First-principles data

| crystal | case | functional | remark | result |
|---|---|---|---|---|
| Br transfer from adsorbed SiHBr2 to the Si/Ti-terminated C54-TiSi2(131) surface (unit cell with a < b < c) to give SiHBr* and Br* | - | RPBE//rev-vdW-DF2 | - | forward barrier Ea,fwd, referenced to the adsorbed reactant 0.07 eV |
| clean Rh(111) | O atom (bonded to 3 Rh of the surface) of reacted N2O (split into N2 (on Rh) and O (on Rh)), θ = 1.01 nm⁻² | r2SCAN ΔSCF on r2SCAN+rVV10 geometries | not checked against measurements; other products may be lower | O 1s binding energy shift relative to O bonded to N in gas-phase N2O (work function of the adsorbate-free surface added) -6.89 eV; initial-state part of BE(O 1s) + Φ(adsorbate-free surface) − BE(1s of N-bonded O in N2O gas) -0.98 eV; screening term in ΔEB(O 1s) relative to N-bound O in N2O(g), with the adsorbate-free work function φ added to the Fermi-referenced EB -5.91 eV |